First-principles data

1. the reaction RhCl(PF3)2* → RhCl(PF3)* + PF3* on Rh(111) precovered with 15.9 Zn per nm², 1.57 nm² cell: rev-vdW-DF2 (remark: this method missed its lab check on clean surfaces' barriers; no saddle was found on the path) highest energy on the proposed pathway, relative to the vapour-phase reactant -1.32 eV, shift in the gas-referenced energy maximum of the proposed path relative to the clean surface 1.87 eV
2. quartz-type germania, complex of Al substituting for Ge and a H interstitial defect (Al_{Ge}–Hᵢ), charge +1, spin 1/2, about C1 symmetry, nucleus: Ge with 4 O at 1.72 to 1.83 Å, 1.83 Å from the atom with the most spin: DFT-HSE06 (remark: HSE06, which gave the structure, may spread the hole too far) ⁷³Ge quadrupolar coupling constant -51.1 MHz, η 0.25, atomic spin population (Voronoi partitioning) -0.009 electrons, net s-electron spin within the atom's projector augmented-wave sphere -0.004 electrons, p contribution to the site's PAW-sphere spin magnetisation -0.012 electrons, d contribution to the site's PAW-sphere spin magnetisation 0.002 electrons